Computed values

According to r²SCAN+U+rVV10, CrOF (Cmcm) has a minimum chromium–fluorine bond distance d_min of 1.93 Å and a minimum chromium–oxygen bond distance d_min of 1.98 Å.

At the DFT-r2SCAN level, MnEuOTe₂ (C2/m) shows a minimum manganese–oxygen bond distance d_min of 1.93 Å, a minimum europium–oxygen bond distance d_min of 2.40 Å and a minimum manganese–tellurium bond distance d_min of 2.69 Å.

At the r²SCAN+U level, PtCu₂Er₂Ba₃O₁₀ (C2/m) shows a minimum copper–oxygen bond distance d_min of 1.94 Å, a minimum platinum–oxygen bond distance d_min of 2.01 Å, a minimum erbium–oxygen bond distance d_min of 2.22 Å and a minimum barium–oxygen bond distance d_min of 2.50 Å.

At the DFT-r2SCAN level, Au2Be (I4/mmm) shows a minimum gold–beryllium bond distance d_min of 2.51 Å.

According to r²SCAN+U, BaMgCo2F8 (P-1) has a minimum cobalt–fluorine bond distance d_min of 1.94 Å, a minimum magnesium–fluorine bond distance d_min of 1.98 Å and a minimum barium–fluorine bond distance d_min of 2.57 Å.

According to DFT-r2SCAN, SnZnLa (P6̄m2) has a minimum zinc–tin bond distance d_min of 2.60 Å and a minimum lanthanum–zinc bond distance d_min of 3.44 Å.

According to r²SCAN+rVV10, C₅H₉N₂NaO₆ (P1̄) has a minimum oxygen–hydrogen bond distance d_min of 0.97 Å, a minimum carbon–hydrogen bond distance d_min of 1.08 Å, a minimum oxygen–nitrogen bond distance d_min of 1.23 Å, a minimum carbon–oxygen bond distance d_min of 1.27 Å, a minimum carbon–nitrogen bond distance d_min of 1.32 Å and a nearest-neighbour C–C distance of 1.37 Å.

At the r²SCAN+rVV10 level, K4PI (Pnma) shows a minimum potassium–phosphorus bond distance d_min of 3.24 Å and a minimum potassium–iodine bond distance d_min of 3.51 Å.

At the DFT-r2SCAN level, GaPtCe (Pnma) shows a minimum platinum–gallium bond distance d_min of 2.64 Å and a minimum cerium–platinum bond distance d_min of 2.96 Å.

According to DFT-r2SCAN, HfNi2Pt (Cmcm) has a minimum nickel–platinum bond distance d_min of 2.57 Å and a minimum hafnium–nickel bond distance d_min of 2.63 Å.

According to DFT-r2SCAN, ZnCuIrTi (I4̄m2) has a minimum iridium–zinc bond distance d_min of 2.66 Å, a minimum titanium–copper bond distance d_min of 2.66 Å and a minimum titanium–iridium bond distance d_min of 2.66 Å.

At the DFT-r2SCAN level, Mo₃Nb (Fm3̄m) shows a nearest-neighbour Mo–Mo distance of 2.76 Å and a minimum niobium–molybdenum bond distance d_min of 2.76 Å.